Simulation summary

Formula & Case & Theory & Remark & Result \\
\hline
*MoI3 → *MoI2 + *I over Mo(111) & - & rev-vdW-DF2 & this method missed its lab check & forward activation barrier from the adsorbed reactant 0.34 eV \\
reaction Ru(EtCp)(dmpd)* → Ru(cyclo[C(CHCH3)CHCHCHCH])(dmpd)* + H* on Ru(0001) precovered with 0.6 dmpd per nm² & 1.59 nm² cell, dmpd: 2,4-dimethylpentadienyl & RPBE//rev-vdW-DF2 & the reactant is unbound in this method, so this means little & forward activation barrier from the adsorbed reactant 0.65 eV \\
dissociation step *RhCl(CO)2 → *RhCl(CO) + *CO on H/Rh(111) with 6.0 H atoms per nm² already on the surface & 1.01 nm² cell & r2SCAN+rVV10//rev-vdW-DF2 & the same calculation in rev-vdW-DF2 missed its lab check on clean surfaces' barriers; the saddle has no imaginary mode on a rigid slab; the saddle is mainly another motion than the bond's breaking; the slab's lower magnetic state isn't used & forward activation barrier from the adsorbed reactant 0.15 eV; ETS − E(gas-phase reactant) -3.75 eV; ETS(covered) − ETS(clean), both relative to the gas phase 0.07 eV \\
reaction cyclo[CH(Si)CHCHCHCH]* → (Cp)* + Si* on Ni/Si-terminated NiSi(111) & - & optB88-vdW//rev-vdW-DF2 & the same calculation in rev-vdW-DF2 missed its lab check & forward activation barrier from the adsorbed reactant 0.39 eV \\
CF3C(O)2CHC(CF3)O* → CHC(CF3)O* + CF3C(O)O* on Ir(211) & - & RPBE//rev-vdW-DF2 & - & forward activation barrier from the adsorbed reactant 0.45 eV \\
COOH* → CO2* + H* on the Si-terminated (10-11) surface of hexagonal MoSi2 & - & optB88-vdW//rev-vdW-DF2 & the same calculation in rev-vdW-DF2 missed its lab check; the surface itself rearranges & forward activation barrier from the adsorbed reactant 0.96 eV \\
CH3C(N)NC(CH)O* → CH3C(N)N* + CHCO* on Cu(111) & - & RPBE//rev-vdW-DF2 & - & forward activation barrier from the adsorbed reactant 1.00 eV \\
cyclo[CH(SiH2)CHCHCHCH](ads) → cyclo[CH(SiH)CHCHCHCH](ads) + H(ads) on the Si-terminated (111) surface of C54-TiSi2 & - & r2SCAN+rVV10//rev-vdW-DF2 & the same calculation in rev-vdW-DF2 missed its lab check & forward activation barrier from the adsorbed reactant 0.36 eV \\